| Crystal | Functional | Remark | Result |
|---|---|---|---|
| amorphous hafnium aluminum silicon oxynitride (Hf0.5Al0.39Si0.11O1.475N0.22) | r2SCAN+rVV10 | a learned potential made the glass | harmonic vibrational heat capacity per unit mass at 100 K 0.133 J/(g K); harmonic vibrational heat capacity per unit mass at 150 K 0.208 J/(g K); harmonic vibrational heat capacity per unit mass at 200 K 0.272 J/(g K); harmonic vibrational heat capacity per unit mass at 250 K 0.322 J/(g K); harmonic vibrational heat capacity per unit mass at 300 K 0.361 J/(g K); harmonic vibrational heat capacity per unit mass at 400 K 0.413 J/(g K) |
| amorphous Ge0.73Ga0.18Ta0.09O1.96 | r2SCAN+rVV10 | a learned potential made the glass | harmonic vibrational heat capacity per unit mass at 100 K 0.206 J/(g K); harmonic vibrational heat capacity per unit mass at 150 K 0.295 J/(g K); harmonic vibrational heat capacity per unit mass at 200 K 0.365 J/(g K); harmonic vibrational heat capacity per unit mass at 250 K 0.420 J/(g K); harmonic vibrational heat capacity per unit mass at 300 K 0.463 J/(g K); harmonic vibrational heat capacity per unit mass at 400 K 0.524 J/(g K) |
| amorphous Se0.48Ge0.46In0.06 | r2SCAN+rVV10 | a learned potential made the glass | harmonic vibrational heat capacity per unit mass at 500 K 0.313 J/(g K); harmonic vibrational heat capacity per unit mass at 600 K 0.315 J/(g K) |
| amorphous Zr0.55Y0.45O1.78 | r2SCAN+rVV10 | a learned potential made the glass | harmonic vibrational heat capacity per unit mass at 100 K 0.182 J/(g K); harmonic vibrational heat capacity per unit mass at 150 K 0.285 J/(g K); harmonic vibrational heat capacity per unit mass at 200 K 0.362 J/(g K); harmonic vibrational heat capacity per unit mass at 250 K 0.416 J/(g K); harmonic vibrational heat capacity per unit mass at 300 K 0.455 J/(g K); harmonic vibrational heat capacity per unit mass at 400 K 0.503 J/(g K) |
| amorphous Si0.46B0.3P0.24O1.97 | r2SCAN+rVV10 | a learned potential made the glass | harmonic vibrational heat capacity per unit mass at 100 K 0.276 J/(g K); harmonic vibrational heat capacity per unit mass at 150 K 0.424 J/(g K); harmonic vibrational heat capacity per unit mass at 200 K 0.553 J/(g K); harmonic vibrational heat capacity per unit mass at 250 K 0.663 J/(g K); harmonic vibrational heat capacity per unit mass at 300 K 0.759 J/(g K); harmonic vibrational heat capacity per unit mass at 400 K 0.909 J/(g K) |
| amorphous Zn0.76Sn0.18Ga0.06Ox | r2SCAN+rVV10 | a learned potential made the glass | harmonic vibrational heat capacity per unit mass at 500 K 0.530 J/(g K); harmonic vibrational heat capacity per unit mass at 600 K 0.545 J/(g K) |
| amorphous Te0.37Sb0.34Ge0.29 | r2SCAN+rVV10 | a learned potential made the glass | harmonic vibrational heat capacity per unit mass at 500 K 0.225 J/(g K); harmonic vibrational heat capacity per unit mass at 600 K 0.226 J/(g K) |
| amorphous indium zinc tin oxide (Zn/(In+Zn+Sn) = 0.36, Sn/(In+Zn+Sn) = 0.28) | r2SCAN+rVV10 | a learned potential made the glass | harmonic vibrational heat capacity per unit mass at 100 K 0.181 J/(g K); harmonic vibrational heat capacity per unit mass at 150 K 0.260 J/(g K); harmonic vibrational heat capacity per unit mass at 200 K 0.321 J/(g K); harmonic vibrational heat capacity per unit mass at 250 K 0.366 J/(g K); harmonic vibrational heat capacity per unit mass at 300 K 0.397 J/(g K); harmonic vibrational heat capacity per unit mass at 400 K 0.437 J/(g K) |
| amorphous zirconium lanthanum oxynitride (Zr0.9La0.1O0.995N0.636) | r2SCAN+rVV10 | a learned potential made the glass | harmonic vibrational heat capacity per unit mass at 500 K 0.488 J/(g K); harmonic vibrational heat capacity per unit mass at 600 K 0.503 J/(g K) |
| amorphous Si0.52B0.48O1.76 | r2SCAN+rVV10 | a learned potential made the glass; the cells have voids | harmonic vibrational heat capacity per unit mass at 100 K 0.297 J/(g K); harmonic vibrational heat capacity per unit mass at 150 K 0.445 J/(g K); harmonic vibrational heat capacity per unit mass at 200 K 0.575 J/(g K); harmonic vibrational heat capacity per unit mass at 250 K 0.690 J/(g K); harmonic vibrational heat capacity per unit mass at 300 K 0.790 J/(g K); harmonic vibrational heat capacity per unit mass at 400 K 0.950 J/(g K) |
| amorphous B0.7Na0.3O1.2 | r2SCAN+rVV10 | a learned potential made the glass | harmonic vibrational heat capacity per unit mass at 500 K 1.22 J/(g K); harmonic vibrational heat capacity per unit mass at 600 K 1.31 J/(g K) |
| amorphous silicon magnesium oxynitride (Si0.86Mg0.14O1.353N0.338) | r2SCAN+rVV10 | a learned potential made the glass | harmonic vibrational heat capacity per unit mass at 500 K 0.980 J/(g K); harmonic vibrational heat capacity per unit mass at 600 K 1.04 J/(g K) |
| amorphous Mo0.76Fe0.15N0.09 | r2SCAN meta-GGA | a learned potential made the glass; some cells are partly ordered | harmonic vibrational heat capacity per unit mass at 500 K 0.291 J/(g K); harmonic vibrational heat capacity per unit mass at 600 K 0.293 J/(g K) |
| amorphous Co0.66B0.34 | r2SCAN meta-GGA | a learned potential made the glass | harmonic vibrational heat capacity per unit mass at 100 K 0.214 J/(g K); harmonic vibrational heat capacity per unit mass at 150 K 0.321 J/(g K); harmonic vibrational heat capacity per unit mass at 200 K 0.393 J/(g K); harmonic vibrational heat capacity per unit mass at 250 K 0.442 J/(g K); harmonic vibrational heat capacity per unit mass at 300 K 0.475 J/(g K); harmonic vibrational heat capacity per unit mass at 400 K 0.517 J/(g K) |
| amorphous Zr0.95Sr0.05Ox | r2SCAN+rVV10 | a learned potential made the glass | harmonic vibrational heat capacity per unit mass at 100 K 0.176 J/(g K); harmonic vibrational heat capacity per unit mass at 150 K 0.279 J/(g K); harmonic vibrational heat capacity per unit mass at 200 K 0.359 J/(g K); harmonic vibrational heat capacity per unit mass at 250 K 0.417 J/(g K); harmonic vibrational heat capacity per unit mass at 300 K 0.459 J/(g K); harmonic vibrational heat capacity per unit mass at 400 K 0.511 J/(g K) |
| amorphous Co0.64B0.27Mo0.09 | r2SCAN meta-GGA | a learned potential made the glass | harmonic vibrational heat capacity per unit mass at 500 K 0.473 J/(g K); harmonic vibrational heat capacity per unit mass at 600 K 0.483 J/(g K) |
| amorphous Si0.58C0.19H0.16O0.07 (2.292 g/cm3) | r2SCAN+rVV10 | a learned potential made the glass | harmonic vibrational heat capacity per unit mass at 100 K 0.249 J/(g K); harmonic vibrational heat capacity per unit mass at 150 K 0.425 J/(g K); harmonic vibrational heat capacity per unit mass at 200 K 0.574 J/(g K); harmonic vibrational heat capacity per unit mass at 250 K 0.695 J/(g K); harmonic vibrational heat capacity per unit mass at 300 K 0.790 J/(g K); harmonic vibrational heat capacity per unit mass at 400 K 0.922 J/(g K) |
| amorphous Zr53Hf34P13 | r2SCAN meta-GGA | a learned potential made the glass; some cells are partly ordered | harmonic vibrational heat capacity per unit mass at 500 K 0.217 J/(g K); harmonic vibrational heat capacity per unit mass at 600 K 0.218 J/(g K) |
| amorphous Ti0.57Ta0.23Pb0.12Si0.08O1.99 | r2SCAN+rVV10 | a learned potential made the glass | harmonic vibrational heat capacity per unit mass at 100 K 0.173 J/(g K); harmonic vibrational heat capacity per unit mass at 150 K 0.261 J/(g K); harmonic vibrational heat capacity per unit mass at 200 K 0.332 J/(g K); harmonic vibrational heat capacity per unit mass at 250 K 0.385 J/(g K); harmonic vibrational heat capacity per unit mass at 300 K 0.425 J/(g K); harmonic vibrational heat capacity per unit mass at 400 K 0.478 J/(g K) |
| amorphous W62Ni14Nb13Mo11 | r2SCAN meta-GGA | a learned potential made the glass; some cells are partly ordered | harmonic vibrational heat capacity per unit mass at 100 K 0.117 J/(g K); harmonic vibrational heat capacity per unit mass at 150 K 0.143 J/(g K); harmonic vibrational heat capacity per unit mass at 200 K 0.154 J/(g K); harmonic vibrational heat capacity per unit mass at 250 K 0.160 J/(g K); harmonic vibrational heat capacity per unit mass at 300 K 0.164 J/(g K); harmonic vibrational heat capacity per unit mass at 400 K 0.167 J/(g K) |
| amorphous Sb27Ge22Sn15Te36 | r2SCAN+rVV10 | a learned potential made the glass | harmonic vibrational heat capacity per unit mass at 100 K 0.179 J/(g K); harmonic vibrational heat capacity per unit mass at 150 K 0.200 J/(g K); harmonic vibrational heat capacity per unit mass at 200 K 0.209 J/(g K); harmonic vibrational heat capacity per unit mass at 250 K 0.213 J/(g K); harmonic vibrational heat capacity per unit mass at 300 K 0.216 J/(g K); harmonic vibrational heat capacity per unit mass at 400 K 0.218 J/(g K) |
| amorphous Ta0.31Hf0.28Ti0.21Ge0.2O2.16 | r2SCAN+rVV10 | a learned potential made the glass | harmonic vibrational heat capacity per unit mass at 500 K 0.417 J/(g K); harmonic vibrational heat capacity per unit mass at 600 K 0.433 J/(g K) |
| amorphous cobalt-silicon-boron (80 at.% Co, 10 at.% Si and 10 at.% B) | r2SCAN meta-GGA | a learned potential made the glass; some cells are partly ordered | harmonic vibrational heat capacity per unit mass at 500 K 0.465 J/(g K); harmonic vibrational heat capacity per unit mass at 600 K 0.472 J/(g K) |
| amorphous hafnium silicon oxynitride (Hf0.59Si0.41O1.15N0.567) | r2SCAN+rVV10 | a learned potential made the glass | harmonic vibrational heat capacity per unit mass at 100 K 0.128 J/(g K); harmonic vibrational heat capacity per unit mass at 150 K 0.192 J/(g K); harmonic vibrational heat capacity per unit mass at 200 K 0.245 J/(g K); harmonic vibrational heat capacity per unit mass at 250 K 0.288 J/(g K); harmonic vibrational heat capacity per unit mass at 300 K 0.322 J/(g K); harmonic vibrational heat capacity per unit mass at 400 K 0.369 J/(g K) |